We ran r²SCAN on a (0001) slab of magnesium hafnate in R-3, No. 148 (slab: large) and found that its adsorption energy of F by the try's functional is 1.596 eV.